First-principles data

r²SCAN run on zinc-blende gallium(III) phosphide, point defect Cl(i) finished: distance from the Cl atom to its nearest neighbour, P (charge +1) = 2.20 Å, distance from the Cl atom to its nearest neighbour, Ga (charge -1) = 2.39 Å